{"formula": "NaLi2Fe(CO3)(PO4)", "sg": "P21", "xc": "r2SCAN+U", "net magnetization [μB per atom]": 0.00}
{"formula": "Sr2PdGe2", "sg": "C2/m", "xc": "r2SCAN meta-GGA", "interband contribution to ε_2 at 0.5 eV": 44, "interband contribution to ε_2 at 0.75 eV": 15, "interband contribution to ε_2 at 1 eV": 13, "interband contribution to ε_2 at 1.25 eV": 14, "interband contribution to ε_2 at 1.5 eV": 12, "interband contribution to ε_2 at 2 eV": 11}